DFT results

| Compound | Symmetry | System | Functional | Vacuum work function [eV] |
|---|---|---|---|---|
| (11-22)-oriented hexagonal AcGe2 surface | No. 191 | - | r²SCAN+rVV10 | 3.47 |
| (103)-oriented tetragonal HfCu2 surface | No. 139 | - | r2SCAN | 4.27 |
| Re2Si3 | I4/mmm | (110) surface | r2SCAN | 4.82 |
| (201)-oriented tetragonal V5Mn2Ru surface | No. 123 | - | r2SCAN | 4.08 |
| (20-1)-oriented monoclinic Hf3CoSi3 surface | No. 12 | - | r2SCAN | 3.49 |
| (10-10)-oriented hexagonal AlTa3N4 surface | No. 194 | - | PBEsol | 4.19 |
| (100)-oriented delta′-Ti2N surface | No. 141 | - | r2SCAN | 3.26 |
| (110)-oriented cubic Mn2FeGe surface | No. 216 | - | r2SCAN | 4.45 |
| (111)-oriented orthorhombic Mn2C surface | No. 60 | - | r2SCAN | 3.81 |
| (112)-oriented tetragonal Ti2Os4AlSb surface | No. 123 | - | r2SCAN | 4.52 |
| (100)-oriented tetragonal Ta3Re4Al surface | No. 139 | - | PBEsol | 4.84 |
| (0001)-oriented rhombohedral Sc3WRe5 surface | No. 166 | - | r2SCAN | 2.90 |
| (013)-oriented orthorhombic TiPt2 surface | No. 71 | - | r2SCAN | 4.82 |
| (301)-oriented tetragonal TiFe4Co4 surface | No. 139 | - | r2SCAN | 4.68 |
| (212)-oriented tetragonal ZrZnAl2 surface | No. 123 | - | r2SCAN | 4.14 |
| (0001)-oriented rhombohedral Sb9Te surface | No. 166 | - | r²SCAN+rVV10 | 5.34 |
| VW | Fd-3m | (210) surface | PBEsol | 4.25 |
| (20-21)-oriented hexagonal ScRe3Al6B2 surface | No. 191 | - | r2SCAN | 4.44 |
| Ni7Pt4Te | P4/mmm | (001) surface | r2SCAN | 4.37 |
| (019)-oriented orthorhombic Ni2Mn2Th5N9 surface | No. 71 | - | r²SCAN+rVV10 | 3.55 |
| (312)-oriented tetragonal Zr2Si surface | No. 140 | - | r²SCAN+rVV10 | 3.77 |
| (100)-oriented monoclinic MgRhSn2 surface | No. 14 | - | r2SCAN | 4.17 |
| (110)-oriented cubic ThCu4Zn surface | No. 216 | - | r2SCAN | 4.16 |
| (012)-oriented orthorhombic TiBeSi surface | No. 62 | - | r2SCAN | 4.38 |
| (100)-oriented tetragonal MnCo4Ge6 surface | No. 121 | - | r2SCAN | 4.51 |
| (100)-oriented tetragonal HfSb2 surface | No. 129 | - | r²SCAN+rVV10 | 4.90 |
| (101)-oriented monoclinic Hf5NbC5 surface | No. 12 | - | r2SCAN | 3.53 |
| (0001)-oriented hexagonal CaCuP surface | No. 194 | - | r²SCAN+rVV10 | 2.22 |
| (11-1)-oriented monoclinic Co7Ge surface | No. 12 | - | r2SCAN | 4.78 |
| NiSb2 | Pnnm | (211) surface, no spin | r2SCAN | 4.61 |
| (105)-oriented tetragonal SmNi2Si2 surface | No. 139 | non-spin-polarized | r2SCAN | 3.76 |
| CaIr2Al2 | I4/mmm | (100) surface | r2SCAN | 4.09 |